| crystal | symmetry | system | theory | result |
|---|---|---|---|---|
| Cu2CdSnS4 | Pmn21 | Mg on Cu's site | HSE06 | transition level ε(1+/0) measured from the VBM 1.12 eV; donor ionization energy (1+/0) 0.01 eV |
| Zr2Ni2GaBi | I-42d, #122 | (101) slab, ZrBi termination above Ni and ZrGa, from the bulk band edges | r2SCAN | ionisation energy 4.34 eV |
| Mg(V0.375Al0.625)2O4 | I4_1/amd, #141 | random substitutional alloy | r²SCAN+U | site-averaged size of the atomic-sphere spin moment on vanadium 1.51 μB |
| Cu2CdSiSeS3 | Cm, #8 | Pr_Cd, in the growth environment that most promotes this defect | r²SCAN with HSE06 band edges | defect formation energy E^f for a mid-gap Fermi level 1.26 eV |